DFT results

Crystal  System  Functional  Remark  0 K thermochemical limit for the reaction [eV]
gas-phase dissociative electron attachment e⁻ + disilazane → SiH3NH + SiH3⁻  -  CCSD(T)//ωB97X-D3(BJ)  not checked against measurements  3.27
gas-phase DI channel e⁻ + WH₂F₂ → 2e⁻ + WHF₂⁺ + H  -  B2GP-PLYP-D3(BJ)//ωB97X-D3(BJ)  not checked against measurements; a ground state's spin is unsure  11.07
gas-phase DEA reaction IrBr(CO)₂ + e⁻ → Ir(CO)₂⁻ + Br  -  PBE0-D3(BJ)//ωB97X-D3(BJ)  not checked against measurements  1.45
the gas-phase dissociative electron attachment e⁻ + BH(NMe2) → B(NMe2) + H⁻  -  r²SCAN-D4//ωB97X-D3(BJ)  not checked against measurements  2.59
the gas-phase dissociative ionization e⁻ + CHI → CI + H⁺ + 2 e⁻  -  r²SCAN-D4//ωB97X-D3(BJ)  a ground state's spin is unsure  16.90
the gas-phase dissociative ionization e⁻ + SnCl(OMe) → Sn(OMe)⁺ + Cl + 2 e⁻  -  ωB97M-V//ωB97X-D3(BJ)  not checked against measurements  10.60
gas-phase ion-pair formation e⁻ + Me-amd → CH3NCCH3⁻ + NMe⁺ (rearranged) + e⁻  parent molecule: the neutral radical of the N,N'-dimethylacetamidinato ligand  B2GP-PLYP-D3(BJ)//ωB97X-D3(BJ)  not checked against measurements  10.36
electron-impact dissociative attachment of SiHClBrI gas forming SiClBrI and H⁻  -  ωB97M-V//ωB97X-D3(BJ)  not checked against measurements  2.97